formula; space group; system; functional; remark; result
yttrium nickel borocarbide; I4/mmm; La atom occupying an Y lattice site (LaY), 1 in 5; DFT (PBE); doubtful: it includes the strain energy of another functional's geometry; substitution energy 0.89 eV
Li9Bi2Sb; Immm; -; WC; doubtful; conduction-band effective mass 0.36 m_e
Ga3Al2P2As3; R3m; neutral H interstitial, 30-atom cell, from the pure elements; DFT (PBE); -; ΔEf 1.82 eV
SnGe7SSe5Te2; Pm; -; optB88-vdW; -; ΔEf -0.28 eV atom⁻¹